Formula & Space group & Functional & Result & experiment \\
\hline
ordered Si$_{0.5}$Ge$_{0.5}$ & P$\bar{6}$m2 & HSE06 & calculated band gap E$_g$ 0.95 eV & Si0.5Ge0.5 (alloy, amorphous): optical gap = 1.45 eV (film, hydrogenated a-Si,Ge:H, about 50 at.% Ge, glow discharge, Tauc plot) \\
CoPtNi$_4$Al$_8$ & P2/m & PBEsol & DOS within ~0.4 eV of E$_F$ 0.292 states/eV per atom & - \\
Al$_2$Ge$_2$O$_7$ & C2/c & PBEsol & average electron effective mass 0.38 m_0 & - \\
NbRu2Ni & P4/mmm & PBEsol & DOS within ~0.2 eV of E$_F$ 0.824 states/eV per atom; avg. Fermi velocity v$_F$ 4.308 10⁵ m/s & - \\